First-principles data

compound	space group	method	remark	result
Sc3Pt7Si4	C2/m	r2SCAN meta-GGA	-	elastic constant (C46) 1.1 GPa
monoclinic SrMoO4	P21/c, no. 14	r²SCAN + SOC	-	r2SCAN gap with the coupling 4.65 eV
Cs2U3Po2O14	P-1	r2SCAN meta-GGA	-	electrons per atom (filled shells, Po 6p) 1.8; band centre from the valence band top (filled shells, Po 6p) -4.02 eV; electrons per atom (filled shells, O 2p) 4.6; band centre from the valence band top (filled shells, O 2p) -2.21 eV
Sr2RhIr3	R-3m	r2SCAN meta-GGA	metallic, and in good metals electrons carry most of the heat	bulk over shear modulus 2.61; longitudinal sound speed 4.25 km/s; transverse sound speed 2.14 km/s; mean sound speed 2.40 km/s; Debye temperature 268 K; minimum lattice thermal conductivity 0.67 W/(m K)
Fe15Co	Pm-3m	r2SCAN meta-GGA	-	states at the Fermi level per eV per atom of its element (Fe 3d) 0.65; states at the Fermi level per eV per atom of its element (Co 3d) 0.40
Cr2Ni9Al	P4/mmm	r2SCAN meta-GGA	-	interband ε2 (3 eV) 16; interband ε2 (5 eV) 6.1
cubic Cs2PbCl6	Fm-3m, no. 225	r²SCAN+rVV10	-	calculated band gap 1.59 eV
monoclinic ZrAs8O18	C2/c, no. 15	r2SCAN meta-GGA	-	calculated least direct gap 4.00 eV
monoclinic Pb6BiSb2I3	C2/m, no. 12	r²SCAN+rVV10	-	states at the Fermi level 0.006 per eV per atom
tetragonal BaSrMg2F8	I-4, no. 82	r2SCAN meta-GGA	-	distance to the next valence band 0.00 eV
Ta2Fe3Ru	P63/mmc	r2SCAN meta-GGA	-	magnetic moment 0.00 μB per atom
CaIr5P2	Immm	r2SCAN meta-GGA	-	electrons per atom (filled shells, Ir 5d) 8.0; band centre from the Fermi level (filled shells, Ir 5d) -3.16 eV; electrons per atom (filled shells, P 3p) 3.4; band centre from the Fermi level (filled shells, P 3p) -6.04 eV